Simulation summary

We ran r2SCAN on Cr at the bcc Mo Σ5 (310)[001] symmetric tilt GB (one solute atom per 0.78 nm²) (remark: not checked against measurements) and found that its E_seg^FS (substitutional site in bulk Mo → most stable site on either fracture surface, negative = bound) is -0.86 eV.
We ran HSE06 on Mo on Al's site in α-Al2O3 [R-3c] (charge -1, spin 1, about C3 symmetry, nucleus: Al with 6 O at 1.85 to 2.00 Å, 3.57 Å from the atom with the most spin, mean of 3 alike) (remark: the isotropic part lacks core polarization) and found that its smallest-magnitude principal component of A(²⁷Al) is 5.42 MHz, its principal ²⁷Al hyperfine coupling of second-largest magnitude is 5.48 MHz and its largest-magnitude principal value of the ²⁷Al hyperfine tensor is 7.46 MHz.
We ran PBEsol on NaCl-type MgO with 4 Y on Mg sites and 2 vacant Mg sites in 16 formula units (lowest arrangement found, stress-free, space group C2, pseudocubic axes a ≤ b ≤ c) (remark: not checked against measurements; includes local shifts around the defects) and found that its avg. Mg polar shift ∥ a is 0.000 Å, its b component of the average Mg polar displacement is 0.005 Å, its average polar displacement of Mg along c is 0.005 Å and its ionic polarization calculated from formal charges is 0.4 μC cm⁻².
When an interface-adjacent In vacancy in the Al₂O₃/In₀.₅Ga₀.₅As(001) heterostructure with a cation-terminated In₀.₅Ga₀.₅As surface (6.4 Å into the In0.5Ga0.5As from interface 2, the lower cation-terminated (001) face of In0.5Ga0.5As against Al2O3, at a site bonded to 4 As) is calculated with r2SCAN (remark: one site in one model; one charge is only metastable; the same calculation in HSE06 missed its lab check), the defect transition level (-2/-3) above EV of In₀.₅Ga₀.₅As is 0.52 eV.
When interstitial H (charge +1; 0.5 Å into the amorphous SiO2 from the interface; nearest its centre are H at 0.0 Å, O at 1.0 Å and O at 2.2 Å) in a stack of monoclinic HfO₂(001)/amorphous SiO₂ stack is calculated with PBEsol on HSE06 geometries (remark: atoms' shifts narrowly missed their lab check; one small model of the interface), the defect-induced O 1s BE shift in the initial-state approximation (one atom, 2.8 Å from the defect center) is 0.34 eV, the defect-induced Si 2p BE shift in the initial-state approximation (one atom, 2.9 Å from the defect center) is 0.39 eV, the defect-induced Hf 4f BE shift in the initial-state approximation (one atom, 2.9 Å from the defect center) is 0.63 eV, the defect-induced O 1s BE shift in the initial-state approximation (one atom, 3.1 Å from the defect center) is 0.40 eV, the defect-induced Si 2p BE shift without final-state effects (mean of 2 atoms 3.1 Å from the defect center) is 0.42 eV and the defect-induced O 1s BE shift without final-state effects (mean of 2 atoms 3.2 Å from the defect center) is 0.34 eV.
When Si on Hf's site in HfZrO4 [Pc] (net spin 0 μB at charge 0 and 1 μB at charge -1, in a metastable form at charge 0) is calculated with DD-r²SCAN (remark: such values missed their lab check), the ΔE_rel at q = 0, initial geometry q = -1 is 2.17 eV, the Huang–Rhys factor for lattice relaxation after the charge-state change -1 → 0, evaluated in charge state 0 is 47, the effective mode energy in charge state 0, one-dimensional 0/-1 configuration coordinate is 43 meV and the effective mode energy in charge state -1, one-dimensional 0/-1 configuration coordinate is 27 meV.
When a Si atom (bonded to 3 H and Cl, and to O of the surface) of intact adsorbed SiH3Cl on amorphous HfO₂ bearing 6.7 OH groups per square nanometer (coverage 0.84 per nm²) is calculated with r²SCAN+rVV10 (remark: one small patch, and a learned potential made the glass; at best metastable, as a reacted form is lower), the distance from Si to its nearest bonded H neighbour is 1.46 Å, the length of the longest silicon–hydrogen bond is 1.50 Å, the d(Si–Cl) is 2.28 Å, the Si–O bond length to the surface is 1.87 Å and the z coordinate relative to the highest non-hydrogen atom of the slab without adsorbate is -1.6 Å.
We ran rev-vdW-DF2 on the elementary step Si(CH₃)₃(OC(CH₃)(CHC(CH₃)(O)))* → Si(CH₃)₃* + acac* over Co(0001) (acac: acetylacetonate) (remark: this method missed its lab check) and found that its intrinsic activation energy of the surface step, from the adsorbed reactant is 1.09 eV and its saddle-point energy with respect to the gaseous reactant is -0.84 eV.
We ran ωB97X-D3(BJ) on the product complex (PC) of the gas-phase protolysis reaction Ta(N(CH₃)₂)5 + CH₃OH → Ta(N(CH₃)₂)4(CH₃O) + HN(CH₃)₂ (singlet) and found that its entropy change from the isolated reactants at 298 K and 1 bar is -182.0 J/(mol K) and its Hirshfeld group charge Q of the atoms originating from the first reactant is 0.09 e.
When silicon carbide [F4̄3m, #216] (in uniaxial strain normal to (111), lateral lattice held) is calculated with r2SCAN (remark: not checked against measurements), the theoretical strength σth without Poisson contraction (uniaxial strain, first Cauchy stress peak) is 47.7 GPa, the engineering strain corresponding to the ideal tensile strength is 15 % and the ideal strength normalized by the longitudinal modulus is 0.083.
When As on N's site next to B on Ga's site in wurtzite GaN [P63mc] (charge +4, C1 symmetry, local vibrational mode: the 2nd highest of 5 found about its light atoms) is calculated with r2SCAN (remark: further local modes may be missing), the ¹¹B→¹⁰B isotope shift of the harmonic frequency for the defect's B atom is 32.4 cm^-1 and the Δω_harm (¹⁴N → ¹⁵N at an N site 1.47 Å from the defect B) is -7.0 cm^-1.
When the reaction HF(g) → HF(surface, split or whole) on α-quartz SiO2(10-10) with 7.6 vicinal silanols per nm², after adsorbing 1.5 HF per nm² (1.31 nm² cell) is calculated with HSE06//r²SCAN+rVV10 (remark: not checked against measurements), the mean energy of reaction for building up this coverage from zero is -0.59 eV and the incremental reaction energy, averaged from 0.8 per nm² up to this coverage is -0.53 eV.